- Ru diffusion in bulk fcc Rh: RPBE (remark: the same calculation in r2SCAN missed its lab check; not relaxed in its magnetic state) activation energy including any defect formation 3.76 eV
- diffusion of Ga along the (10-11)[1-210] symmetric tilt GB in hcp Ru: DFT (PBEsol) (remark: the same calculation in r2SCAN missed its lab check) activation energy including any defect formation (along [1-210]) 4.02 eV, activation energy including any defect formation (along [10-1-2]) 4.72 eV, activation energy in the easiest direction minus the bulk's -0.91 eV, activation energy in the easiest direction minus the bulk's, plus the segregation energy -1.51 eV
- Cl diffusion along the Σ5 (001) twist grain boundary in bcc Mo: DFT (PBEsol) (remark: the same calculation in r2SCAN missed its lab check) activation energy including any defect formation (along [310]) 1.47 eV, activation energy including any defect formation (along [-130]) 1.47 eV, activation energy in the easiest direction minus the bulk's -1.69 eV, activation energy in the easiest direction minus the bulk's, plus the segregation energy -3.58 eV
- H diffusion along the Σ11 (113)[1-10] symmetric tilt grain boundary in fcc Ir: r2SCAN meta-GGA (remark: this method missed its lab check) activation energy including any defect formation (along [1-10]) 0.11 eV, activation energy including any defect formation (along [33-2]) 0.57 eV, activation energy in the easiest direction minus the bulk's -0.19 eV, activation energy in the easiest direction minus the bulk's, plus the segregation energy -0.62 eV
- Mn diffusion along the Σ17 (410)[001] symmetric tilt grain boundary in fcc Cu: r2SCAN meta-GGA (remark: this method missed its lab check) activation energy including any defect formation (along [1-40]) 2.00 eV